Simulation summary

Crystal	Case	Method	Remark	Result
(0001)-oriented 4H-SiC in which every outermost silicon atom carries one hydrogen atom	etch step (*C)3Si(OH) + H2O(g) → (*C)2Si(OH)2 + *CH (H2O breaking the Si-C back bond), simulation box with 0.98 nm² in-plane area	r2SCAN+rVV10	on the hexagonally stacked one of this polytype's two terraces; charges from the smooth valence density	transition-state Bader charge q of the reacting carbon atom -2.57 e; transition-state Bader charge q of the reacting silicon atom 2.88 e; transition-state Bader charge q of the reacting oxygen atom -1.39 e; transition-state Bader charge q of the reacting hydrogen atom 0.50 e
α-cristobalite SiO2(101) with 4.9 single silanols per nm²	etch step (*CH2)SiF3 + HCl(g) → *CH3 + SiClF3(g) (HCl breaking the last Si-C back bond), 1.63 nm² cell	r2SCAN+rVV10	charges from the smooth valence density	transition-state Bader charge q of the reacting carbon atom -1.41 e; transition-state Bader charge q of the reacting silicon atom 3.17 e; transition-state Bader charge q of the reacting chlorine atom -0.65 e; transition-state Bader charge q of the reacting hydrogen atom 0.30 e